First-principles data

Compound; System; Functional; Remark; Result
Ba,Nb:Hf0.5Zr0.5O2, orthorhombic Pbcn, 6.25% Ba + 12.5% Nb on cation sites; stress-free, Hf13Zr13Nb4Ba2O64 SQS supercell, one configuration; DFT (PBEsol); not checked against measurements; "min(apc, bpc, cpc) 4.963 angstrom; bpc (apc ≤ bpc ≤ cpc) 5.223 angstrom; largest of the three pseudocubic cell lengths 5.659 angstrom"
fluorosilicate glass (SiOF) with 7% F (modelled as Si36F8O68); reaction Si-O + H2S → Si-SH + H-O of one molecule with one Si-O bond, at one 1.62 Å bond picked for a low transition state, with the attacked Si bonded to 1 F and 3 O, and the leaving O to 2 Si at an angle of 122° to the bond, in the product; r2SCAN+rVV10; the glass is a bond-switching model; "r(Si_attacked–O_leaving) 2.17 angstrom; Si···S separation of the attacked centre and the guest molecule's S 2.12 angstrom; distance of the transferred hydrogen atom from the molecule's sulfur atom 2.69 angstrom; d(O_leaving–H_transferred) 0.97 angstrom"
stack of MoSe2, WSe2 and WSe2 (bottom to top) in AbA BcB CbC stacking; atomic planes listed from the bottom, A/B/C for anions, layers strained to share one in-plane unit cell; rev-vdW-DF2; "not checked against measurements; sensitive to the choice of valence shells"; binding energy per pair of adjacent layers 22.71 meV/Å^2
cubic zinc sulfide; N-for-S substitution (N_S); HSE06 hybrid DFT; "not converged with the cell's size; a charge may not be stable; a lower state may be missing; the host's gap may be too narrow; not checked against measurements"; "E(2+/0) - E_VBM 0.10 eV; E_CBM - E(2+/0) 3.27 eV"